First-principles data

Compound; Symmetry; Case; Method; Result; experimental value
CaFe2N3Sc; P-4m2, No. 115; -; r2SCAN; "density 4.28 g/cm³; energy above competing phases 57 meV/atom; cohesive energy 5.22 eV/atom"; -
Ag2TiNbS4; P21/c; -; r²SCAN+rVV10; "density 5.34 g/cm³; energy above competing phases 17 meV/atom; cohesive energy 4.82 eV/atom; states at Fermi level 0.16 per eV per atom"; -
MnN5Zr3; P2_1/c, No. 14; -; r²SCAN+rVV10; "density 5.73 g/cm³; energy above competing phases 34 meV/atom; cohesive energy 6.62 eV/atom"; -
AuGaO5Pd2; Pm, No. 6; -; r2SCAN; "density 8.07 g/cm³; energy above competing phases 59 meV/atom; cohesive energy 4.02 eV/atom; states at Fermi level 0.09 per eV per atom"; -
Ca2CuGe2As; P3m1; -; r2SCAN; "density 4.67 g/cm³; energy above competing phases 41 meV/atom; cohesive energy 3.83 eV/atom; states at Fermi level 0.10 per eV per atom"; -
RbSmGaH7; I4/mmm; -; r2SCAN; "density 3.12 g/cm³; energy above competing phases 269 meV/atom"; -
CoPb; P6/mmm, No. 191; -; r2SCAN; "density 11.48 g/cm³; energy above competing phases 378 meV/atom; cohesive energy 3.39 eV/atom; states at Fermi level 0.58 per eV per atom"; -
C2CuF12Fe2HfO4; C2/c, No. 15; -; r²SCAN+rVV10; "density 3.72 g/cm³; energy above competing phases 65 meV/atom; cohesive energy 5.10 eV/atom"; -
Pd; Cmcm, No. 63; non-spin-polarized; r2SCAN; "density 11.74 g/cm³; cohesive energy 4.06 eV/atom; states at Fermi level 2.209 per eV per atom"; Pd (Fm-3m): density 12 g/cm³ (at STP), cohesive energy 376.6 kJ/mol (enthalpy of atomisation)
CoCr2CuTe6; P3m1, No. 156; -; r²SCAN+rVV10; "density 6.73 g/cm³; energy above competing phases 33 meV/atom; cohesive energy 3.46 eV/atom; states at Fermi level 0.36 per eV per atom"; -
AlF; R-3, No. 148; -; r2SCAN; "density 2.94 g/cm³; energy above competing phases 70 meV/atom; cohesive energy 4.75 eV/atom; states at Fermi level 0.14 per eV per atom"; -
Ga2NiSb3; P3m1, No. 156; -; r²SCAN+rVV10; "density 6.81 g/cm³; energy above competing phases 79 meV/atom; cohesive energy 3.38 eV/atom; states at Fermi level 0.30 per eV per atom"; -